Computed values

[DFT (r2SCAN)] tetragonal BiRhRuO₆ (P4₂nm): formation energy = -1.0 eV/atom
[DFT (r2SCAN)] Sr2ZnAl4Si3 (P-4m2): formation energy = -0.3 eV/atom
[r²SCAN+U] hexagonal PbNi₆Mn₂Te₃O₁₈ (P6₃/m): formation energy = -1.4 eV/atom
[DFT (r2SCAN)] Y6Cu5 (Immm): formation energy = -0.1 eV/atom
[DFT (r2SCAN)] orthorhombic UFe₂Al₁₀ (Cmcm): formation energy = -0.2 eV/atom
[r²SCAN+U] trigonal FrV(SO₄)₂ (P3̄): formation energy = -2.0 eV/atom
[DFT (r2SCAN)] monoclinic Sr₂PdCmO₆ (P2₁/c): formation energy = -2.3 eV/atom
[r²SCAN+U] UNb2O7 (Cmcm): formation energy = -3.2 eV/atom
[DFT (r2SCAN)] orthorhombic Ba₆Au₃O (Cmc2₁): formation energy = -1.0 eV/atom
[DFT (r2SCAN)] orthorhombic Y₆ScMg₅ (Immm): formation energy = -0.1 eV/atom
[DFT (r2SCAN)] YRh2Si (Cmcm): formation energy = -1.1 eV/atom
[DFT (r2SCAN)] orthorhombic Y₁₁Pt₄Ga₉ (Cmmm): formation energy = -0.9 eV/atom